At the r²SCAN level, an O atom (of a hydroxyl; neighbours Ga at 1.89 Å (which has 4 O), Ga at 1.89 Å (4 O); H at 1.005 Å; 1.0 Å from the defect) at interstitial H (charge +1; as a hydroxyl; nearest metals Ga at 2.4 Å, Zn at 2.6 Å, Ga at 2.6 Å, Ga at 3.1 Å and Zn at 3.1 Å) in amorphous InGaZnO4 (a-InGaZnO4) (remark: not checked against measurements; a learned potential made the glass; without the cell's charged background, about 0.2 eV higher per unit of positive charge; with the core hole its sign may differ) shows an initial-state O 1s binding-energy shift (relative to its element's mean in the defect-free film) of 1.42 eV and an initial-state O 1s binding-energy shift (relative to the same atom without the defect) of 1.33 eV.